isolated slab with 8 metal-atom layers built from bulk P21/c Hf0.5Zr0.5O2 in the (011) orientation, alternating Hf/Zr layers, NH substituted for O at 3 site(s) per 38 Å² cell on each side / r2SCAN+rVV10 (remark: not checked against measurements; sensitive to the arrangement of H) / mean bond distance of NH bridging 3 cations on the side with the higher vacuum level: 2.29 Å / avg. Bader charge of 3-fold cation-coordinated NH on the slab face with higher E_vac: -1.25 e / mean bond distance of NH2 bridging 2 cations on the side with the higher vacuum level: 2.32 Å / avg. Bader charge of 2-fold cation-coordinated NH2 on the slab face with higher E_vac: -0.62 e / average M–O_3c bond length at the higher-vacuum-level surface: 2.12 Å / ⟨q_Bader⟩ of O bound to 3 cations at the higher-E_vac surface: -1.33 e